{"compound": "LiCa2NTe", "space_group": "P4/mmm", "system": "Co substituting for Li, 1 in 6", "method": "MS1", "net μ_spin per cell [Bohr magnetons]": 2.035, "largest atomic spin magnetic moment [Bohr magnetons]": 1.822}
{"compound": "LaIrSiN", "space_group": "P4/nmm", "system": "nitrogen-site oxygen, 1 in 8", "method": "r2SCAN", "substitution energy E_sub [eV]": -2.6}
{"compound": "TeSe2", "system": "selenium-site phosphorus in a sheet, 1 in 24", "method": "LDA", "remark": "doubtful", "workfunction [eV]": 5.8}
{"compound": "L12 Fe3Pt", "system": "platinum-site zinc, 25% Zn", "method": "OFR2", "density of states within about 0.4 eV of the Fermi energy [states/eV per atom]": 0.965, "electron spin polarization in an energy window around E_F [%]": -51.20, "net μ_spin per cell [Bohr magnetons]": 32.4, "largest atomic spin magnetic moment [Bohr magnetons]": 2.638}
{"compound": "BaSrCdAs2", "space_group": "Cmc21", "system": "(100) surface, 6.7 Å film", "method": "HSEsol", "ionization energy [eV]": 4.0}
{"compound": "Y2ScN3", "space_group": "Cmc21", "method": "PBEsol", "modulus of rigidity (Hill average) [GPa]": 50.91, "modulus of elasticity (Hill average) [GPa]": 136.4, "Poisson's ratio (Voigt–Reuss–Hill average)": 0.340}
{"compound": "BaMg2Ag4Zn", "space_group": "R-3m", "system": "(11-20) surface plane, 9.2 Å film", "method": "PET-OMAD-S (machine-learned potential)", "surface energy [J/m²]": 0.7}
{"compound": "Nb2CN", "space_group": "P-6m2", "system": "neutral N-on-C antisite, 32-atom cell, from the pure elements", "method": "LAK", "remark": "doubtful: it includes the strain energy of another functional's geometry", "energy of formation [eV]": -1.5}
{"compound": "Y2PtSi3", "space_group": "Fmmm", "system": "neutral missing yttrium atom (next to 4 Pt and 8 Si), 24-atom cell", "method": "OFR2", "density of states within about 0.4 eV of the Fermi energy [states/eV per atom]": 0.331}
{"compound": "Hf4ZrC5", "space_group": "I4/m", "system": "(001) surface plane, 9.2 Å film", "method": "r2SCAN", "surface energy [J/m²]": 1.9}
{"compound": "Ge3SiC4", "space_group": "Cm", "system": "(010) surface plane, 9.8 Å film", "method": "LDA", "remark": "doubtful: it includes the strain energy of another functional's geometry", "surface energy [J/m²]": 1.1}
{"compound": "Sc8As4S3", "space_group": "C2/m", "system": "neutral arsenic on the sulfur site (site 1 of 2), 30-atom cell, from the pure elements", "method": "HSE06", "remark": "doubtful: it includes the strain energy of another functional's geometry", "energy of formation [eV]": 0.9}
{"compound": "Ba2InO3Br", "space_group": "P4/nmm", "system": "(100) surface plane, 4.2 Å film", "method": "r2SCAN", "ionization energy [eV]": 5.4}
{"compound": "GaAl3SbPAs2", "space_group": "Amm2", "method": "HSE06", "polycrystalline P-wave velocity [km s⁻¹]": 5.715, "transverse wave speed c_T in a polycrystalline solid [km s⁻¹]": 3.293, "Debye temperature from elastic constants [K]": 378.7}
{"compound": "FePt2Ni", "space_group": "I-4m2", "method": "HSE06", "calculated band gap [eV]": 0.0}
{"compound": "K2BaBiH", "space_group": "P2/m", "system": "barium-site rubidium, 1 in 6", "method": "HSE06", "remark": "doubtful: it includes the strain energy of another functional's geometry", "substitution energy E_sub [eV]": 1.5}
{"compound": "Ru8GeSi7", "space_group": "P4/mmm", "system": "neutral missing silicon atom (site 1 of 5), 32-atom cell, from the pure elements", "method": "HSE06", "remark": "doubtful: it includes the strain energy of another functional's geometry", "energy of formation [eV]": 1.7}
{"compound": "TiSiNbGe3", "space_group": "C2", "system": "(100) surface plane, 8.6 Å film", "method": "r2SCAN", "density of states within about 0.2 eV of the Fermi energy [states/eV per atom]": 0.524}
{"compound": "BaCrO4", "space_group": "Cmcm", "system": "(001) surface, 15.9 Å film", "method": "PBEsol", "ionization energy [eV]": 6.9}
{"compound": "ScAs", "system": "(001) film, about 14 Å thick", "method": "N12-SX", "calculated band gap [eV]": 0.0}
{"compound": "K2CrOF5", "space_group": "C2/c", "system": "neutral K vacancy, 36-atom cell", "method": "HSE06", "remark": "doubtful: the result may owe much to the strain of another method's geometry", "calculated max. energy gap near E_F [eV]": 1.366, "calculated E_gap (HOMO-LUMO) [eV]": 0.394}
{"compound": "RbCl3", "space_group": "P-1", "system": "(100) surface plane, 16.5 Å film", "method": "LDA", "calculated direct gap E_g,dir [eV]": 2.158}
{"compound": "L12 Ni3Ge", "system": "(311) surface plane, 4.3 Å film", "method": "PBEsol", "surface energy [J/m²]": 2.2}
{"compound": "Ag3CuO2", "space_group": "R-3m", "system": "oxygen-site sulfur, 1 in 8", "method": "r2SCAN", "unit-cell parameter a [Å]": 7.059, "d_avg (doped site to nearest atom) [Å]": 2.083, "volume change per atom [%]": 4.479}